Calculations on a Zn atom (bonded to 4 O; 3.01 Å from the defect) at interstitial H (charge -1; as a hydroxyl; nearest metals Zn at 2.4 Å, Zn at 2.4 Å, Zn at 2.6 Å, Zn at 2.8 Å and In at 2.9 Å) in amorphous In-Zn-O with In:Zn = 1:5 with DFT (r2SCAN) (remark: not checked against measurements; a learned potential made the glass; it may ionize in a larger cell; metals trap two of the electrons, and in HSE06 such forms are almost never as stable as charge +1; without the cell's charged background, about 0.2 eV higher per unit of positive charge; with the core hole its sign may differ) yield an initial-state Zn 1s binding-energy shift (relative to its element's mean in the defect-free film) of 0.02 eV and an initial-state Zn 1s binding-energy shift (relative to the same atom without the defect) of 0.00 eV.
Calculations on Al(CH₃)₃ adsorbed on the CH₃-precovered (7.5 nm⁻²), Al/Ni-terminated NiAl(110) surface (surface cell area 0.94 nm²) with RPBE//rev-vdW-DF2 (remark: the same calculation in rev-vdW-DF2 missed its lab check on clean surfaces; the layer has a lower arrangement that the search missed; it binds differently on the clean surface) yield a change in adsorption energy from the clean surface (positive if weaker) of 0.11 eV.
Calculations on the gas-phase reaction ZrI4 + NH3 → ZrI3(NH2) + HI with PBE0-D3(BJ) (remark: not checked against measurements) yield a reaction entropy at 298 K and 1 bar of 34 J/(mol K).
Calculations on antipolar orthorhombic (Pbca) ZrO2 with N on 3.12% of the anion sites and compensating vacancies on 1.56% of the O sites (clamped to the polar phase's (111) plane at +2% biaxial strain, in its own lowest orientation, Zr32O61N2 cell) with HSE06 on r2SCAN+rVV10 geometries (remark: not checked against measurements) yield a highest filled level relative to the polar Pca21 film's (aligned at the anions) of -0.04 eV and a lowest empty level relative to the polar Pca21 film's (aligned at the anions) of 0.04 eV.